Crystal; Symmetry; Method; Surface formation energy [J m⁻²]
Ti3Sn7O20(010) slab; Cmmm; r2SCAN; 1.04